AlAsGa2NP (C222_1); SCAN; me*: 0.12 mₑ
FeNiB2 (Pmc21); PBE (remark: doubtful); density of electronic states g(E) within roughly 0.2 eV on either side of the Fermi level: 0.278 states/eV per atom